Calculated properties

At the PET-OMat-S (machine-learned potential) level, Zr3Ge2SiN8 (space group Pm) shows an enthalpy of formation of -0.86 eV/atom.
According to PET-MAD-S 1.6 (machine-learned potential), the Ti-Ta-Nb-Al compound TiTa2NbAl12 (space group Pmmm) (+6.75% shear strain between [010] and [001]) has an E_strain of 23.53 meV/atom and a shearing stress of 7.047 GPa.
According to DFT (r2SCAN), tungsten molybdenum oxide (WMoO6) (space group P4mm) (remark: doubtful) has a conduction-band effective mass of 0.25 m_e.
At the DFT-PBE level, LiBeAs (space group P63/mmc) shows an enthalpy of formation of -0.45 eV/atom.
According to DFT-PBE, Zr2VRu3Si3 (space group Amm2) (+2% biaxial strain in the (001) plane, other dimensions held) has a net spin moment of 0.15 μB per atom.
At the WC level, GeSi4C5 (space group I-4m2) (+2.4% uniaxial strain along [110], other dimensions held) (remark: doubtful: it includes the strain energy of another functional's geometry) shows an E_strain of 5.305 meV/atom.
At the AM05 level, LaOCl (space group P4/nmm) shows a theoretical energy gap of 4.14 eV.
At the MACE-MPA-0 (machine-learned potential) level, Ni5Pd3 (space group I4/mmm) shows a lowest Γ-point phonon frequency excluding acoustic modes (imaginary reported as negative) of 71.51 cm⁻¹.